DFT results

Within DFT (r2SCAN), vanadium at the titanium position (site 1 of 2) in Ba4Ti3O10 (Fmm2, #42) (1 in 6) is found to have a net spin moment of the cell of 1 μB and a largest spin moment on one atom of 0.823 μB.
Within DFT (r2SCAN), the (110) surface of MgMnAu2 (Fm-3m) (4.5 Å film) is found to have a density of states within about 0.2 eV of the Fermi level of 0.491 states/eV per atom and a spin polarisation near the Fermi level of -23.73 %.